Q: What does HSE06 give for the point defect Ptᵢ in beta-silicon nitride (charge -1, spin 1/2, about C3h symmetry, nucleus: N with 3 Si at 1.73 to 1.74 Å, 5.42 Å from the atom with the most spin, mean of 6 alike) (remark: this charge is never the stable one)?
A: The isotropic part of the nitrogen-14 hyperfine tensor is 0.96 MHz, the ¹⁴N anisotropic hyperfine constant b (A∥ = a + 2b) is 0.11 MHz, the ¹⁴N NQCC is -2.41 MHz, the η_Q is 0.08, the local spin population from Voronoi analysis is 0.002 electrons and the site-projected net spin of p character (PAW sphere) is 0.001 electrons.

Task: estimate the HSE06 result for the (Fe_Ga–Hᵢ) defect complex in gallium(III) nitride (GaN) (charge 0, spin 2, about Cs symmetry, nucleus: N with 3 Ga at 1.92 to 1.94 Å and 1 Fe at 1.94 Å, 1.94 Å from the atom with the most spin).
Answer: isotropic part of the nitrogen-14 hyperfine tensor 2.30 MHz, ¹⁴N anisotropic hyperfine constant b (A∥ = a + 2b) 0.51 MHz, ¹⁴N NQCC -1.29 MHz, η_Q 0.03, local spin population from Voronoi analysis 0.102 electrons and net s-electron spin within the atom's projector augmented-wave sphere 0.003 electrons